Compound & Space group & System & Theory & Remark & Substitution energy [eV] \\
\hline
ordered AgInSe1.5Te0.5 & C2 & P_Te defect, 1/4 substitution & HSE06 & doubtful: it includes the strain energy of another functional's geometry & 1.75 \\
Ca2NI & P63/mmc & La_Ca defect, 1/16 substitution & PBEsol & - & 0.26 \\
AlZr5C2 & P-6m2 & Zn_Al defect, 1/4 substitution & BEEF-vdW & - & 0.62 \\
SnZnCu2S4 & Pmn21 & Bi_S defect (site 3 of 3), 1/16 substitution & r²SCAN & - & 2.60 \\
Pt2FeTi & P4/mmm & Ru_Fe defect, 1/8 substitution & r2SCAN-L & doubtful: it includes the strain energy of another functional's geometry & -0.12 \\
SnHfS3Te & P3m1 & Cl_S defect (site 1 of 3), 1/12 substitution & rVV10 & - & 0.09 \\
In4CuAg & Cccm & Ni_Cu defect, 1/6 substitution & PBEsol & - & -0.33 \\
PdIn & Pm-3m & Pt substituting for Pd, 1 in 16 & r2SCAN-L & doubtful: it includes the strain energy of another functional's geometry & 0.09 \\
Pd4La3Ge4 & C2/m & Ga_Ge defect (5-fold site), 1/12 substitution & r2SCAN+SOC & doubtful: it includes the strain energy of another functional's geometry & 0.08 \\
Sn2AgSb & R-3m & Ge_Sn defect, 1/14 substitution & r²SCAN & doubtful & 0.36 \\
SrV3O7 & Pmmn & Nb substituting for V (9-fold site), 1 in 12 & r²SCAN & doubtful: the cell's symmetry or starting geometry may have kept it from a lower structure & 0.25 \\
B1 CdS & - & Sc_Cd defect, 1/16 substitution & LDA & doubtful: it includes the strain energy of another functional's geometry & -3.32 \\
SnPd6Te2 & P31m & Br_Te defect, 1/12 substitution & r²SCAN & doubtful: it includes the strain energy of another functional's geometry & 0.80 \\
hexagonal LaBr3 & P63/m & I_Br defect, 1/18 substitution & r²SCAN & - & 0.76 \\
Ga2Al4AsSb5 & Pmm2 & Ge substituting for Ga, 1 in 8 & LDA & doubtful: it includes the strain energy of another functional's geometry & 1.07 \\
Ag3Ti4 & I4/mmm & Hf_Ti defect (site 1 of 2), 1/20 substitution & r2SCAN+SOC & doubtful: it includes the strain energy of another functional's geometry & 0.06 \\